(010)-oriented TaNbMoP3 surface (Cm), film thickness 4.9 Å
functional: r²SCAN+SOC
density of electronic states g(E) within roughly 0.2 eV on either side of the Fermi level: 0.399 states/eV per atom

(010)-oriented In5Ge surface (Cmmm), film thickness 8.2 Å
functional: DFT-PBEsol
density of electronic states g(E) within roughly 0.2 eV on either side of the Fermi level: 0.474 states/eV per atom

(110)-oriented V5Cr4Zn surface (P4/mmm), film thickness 6.2 Å
functional: DFT-r2SCAN
density of electronic states g(E) within roughly 0.2 eV on either side of the Fermi level: 1.064 states/eV per atom

CoAu5 (P4/mmm)
functional: DFT-PBEsol
density of electronic states g(E) within roughly 0.2 eV on either side of the Fermi level: 0.772 states/eV per atom
spin polarization around the Fermi energy: -56.67 %
largest single-site spin moment (m_max): 1.772 μ_B

Ca2Zn3 (Immm)
functional: DFT-PBEsol
density of electronic states g(E) within roughly 0.2 eV on either side of the Fermi level: 0.583 states/eV per atom

(100)-oriented EuCuOSe surface (P4/nmm), film thickness 3.9 Å
functional: DFT-r2SCAN
density of electronic states g(E) within roughly 0.2 eV on either side of the Fermi level: 0.651 states/eV per atom
spin polarization around the Fermi energy: 87.22 %
largest single-site spin moment (m_max): 6.250 μ_B

NbRu5 (Cmmm), (100) surface, 3.8 Å film
functional: optB88-vdW
density of electronic states g(E) within roughly 0.2 eV on either side of the Fermi level: 1.611 states/eV per atom

Hf2Au3, (110)-oriented film, ≈7 Å thick, Au → Cu substitution at the outermost Au sites
functional: DFT-HSE06
density of electronic states g(E) within roughly 0.2 eV on either side of the Fermi level: 0.422 states/eV per atom
spin polarization around the Fermi energy: -9.10 %
largest single-site spin moment (m_max): 0.264 μ_B

(100)-oriented Zr2MoGe2 surface (P4/mbm), film thickness 13.6 Å
functional: DFT-r2SCAN
density of electronic states g(E) within roughly 0.2 eV on either side of the Fermi level: 0.648 states/eV per atom

Ti2N (P-31m), (11-20) surface, 10.2 Å film
functional: DFT-PBEsol
density of electronic states g(E) within roughly 0.2 eV on either side of the Fermi level: 1.087 states/eV per atom

(100)-oriented Mg4Rh3Cu surface (I4/mmm), film thickness 10.9 Å
functional: r²SCAN+rVV10
density of electronic states g(E) within roughly 0.2 eV on either side of the Fermi level: 0.338 states/eV per atom

ZrNb3CN3 (P3m1), (11-20) surface, 4.6 Å film
functional: DFT-r2SCAN
density of electronic states g(E) within roughly 0.2 eV on either side of the Fermi level: 0.579 states/eV per atom

(11-20)-oriented Y2RhZn6 surface (P-3m1), film thickness 5.6 Å
functional: DFT-HSE06
density of electronic states g(E) within roughly 0.2 eV on either side of the Fermi level: 0.471 states/eV per atom

Ti3Mo2Zn, (101)-oriented film, approx. thickness: 9 Å, orientation: {310} (parent cubic basis), substitution: Nb for outermost Ti
functional: optB86b-vdW
density of electronic states g(E) within roughly 0.2 eV on either side of the Fermi level: 1.107 states/eV per atom

(10-10)-oriented Sc3RuPt2 surface (P-3m1), film thickness 11.8 Å
functional: DFT-r2SCAN
remark: doubtful
density of electronic states g(E) within roughly 0.2 eV on either side of the Fermi level: 0.486 states/eV per atom

(101)-oriented TaAl6 surface (I4/mmm), film thickness 8.4 Å
functional: DFT-HSE06
density of electronic states g(E) within roughly 0.2 eV on either side of the Fermi level: 0.438 states/eV per atom

NpSe3 (P21/m)
functional: rVV10+SOC
density of electronic states g(E) within roughly 0.2 eV on either side of the Fermi level: 0.709 states/eV per atom
largest single-site spin moment (m_max): 2.965 μ_B
maximum absolute site-resolved orbital moment m_orb: 2.800 μ_B

(100)-oriented AuCu5 surface (Cmmm), film thickness 3.7 Å
functional: DFT-PBEsol
density of electronic states g(E) within roughly 0.2 eV on either side of the Fermi level: 0.302 states/eV per atom

(10-10)-oriented MgRh3In2 surface (P-3m1), film thickness 3.9 Å
functional: DFT-PBEsol
density of electronic states g(E) within roughly 0.2 eV on either side of the Fermi level: 1.183 states/eV per atom

(100)-oriented ScRhPtIn surface (I-4m2), film thickness 12.8 Å
functional: DFT-PBEsol
density of electronic states g(E) within roughly 0.2 eV on either side of the Fermi level: 0.436 states/eV per atom

(101)-oriented IrIn2 surface (I4/mcm), film thickness 8.5 Å
functional: r²SCAN+rVV10
density of electronic states g(E) within roughly 0.2 eV on either side of the Fermi level: 0.581 states/eV per atom

MgLaNi2Ga2 (P-3m1)
functional: HSE12s
density of electronic states g(E) within roughly 0.2 eV on either side of the Fermi level: 0.483 states/eV per atom

(110)-oriented CaZn2Al2 surface (P4/nmm), film thickness 8.3 Å
functional: r²SCAN+D3(BJ)
remark: doubtful
density of electronic states g(E) within roughly 0.2 eV on either side of the Fermi level: 0.430 states/eV per atom

Ti3Ga, (111)-oriented film, ≈9 Å thick, Ga → Al substitution at the outermost Ga sites
functional: DFT-PBEsol
density of electronic states g(E) within roughly 0.2 eV on either side of the Fermi level: 1.151 states/eV per atom
spin polarization around the Fermi energy: 11.45 %
largest single-site spin moment (m_max): 0.488 μ_B

(101)-oriented Nb4AlB surface (P4/mcc), film thickness 7.7 Å
functional: WC
density of electronic states g(E) within roughly 0.2 eV on either side of the Fermi level: 0.796 states/eV per atom

(11-20)-oriented SrMgPd2 surface (R-3m), film thickness 4.5 Å
functional: DFT-PBEsol
density of electronic states g(E) within roughly 0.2 eV on either side of the Fermi level: 0.542 states/eV per atom

Co2N, (100) film, about 8 Å thick, with Cu for the outermost Co
functional: DFT-r2SCAN
density of electronic states g(E) within roughly 0.2 eV on either side of the Fermi level: 0.831 states/eV per atom

(101)-oriented Sc4Zr5 surface (I4/mmm), film thickness 8.1 Å
functional: DFT-r2SCAN
density of electronic states g(E) within roughly 0.2 eV on either side of the Fermi level: 1.253 states/eV per atom

(10-10)-oriented Ru3Ir2Co surface (P-3m1), film thickness 9.2 Å
functional: BEEF-vdW
density of electronic states g(E) within roughly 0.2 eV on either side of the Fermi level: 1.365 states/eV per atom
spin polarization around the Fermi energy: -7.24 %
largest single-site spin moment (m_max): 1.569 μ_B

(110)-oriented Fe2PtPd surface (P4/mmm), film thickness 7.6 Å
functional: DFT-r2SCAN
density of electronic states g(E) within roughly 0.2 eV on either side of the Fermi level: 0.752 states/eV per atom
spin polarization around the Fermi energy: -67.36 %
largest single-site spin moment (m_max): 3.336 μ_B

(11-20)-oriented NiCuAl2 surface (R3m), film thickness 5.5 Å
functional: r²SCAN+rVV10
remark: doubtful
density of electronic states g(E) within roughly 0.2 eV on either side of the Fermi level: 0.603 states/eV per atom

(001)-oriented SrIrIn2Ga2 surface (Pmma), film thickness 21.8 Å
functional: DFT-PBEsol
density of electronic states g(E) within roughly 0.2 eV on either side of the Fermi level: 0.388 states/eV per atom